First-principles data

1. In$_{0.125}$Al$_{0.875}$As$_{0.3125}$P$_{0.6875}$–In$_{0.5}$Al$_{0.1875}$Ga$_{0.3125}$P heterointerface on GaAs(001): HSE06 with spin–orbit coupling electron barrier from the first layer into the second 0.329 eV, hole barrier from the first layer into the second -0.128 eV, computed first layer's gap 1.959 eV, computed second layer's gap 2.160 eV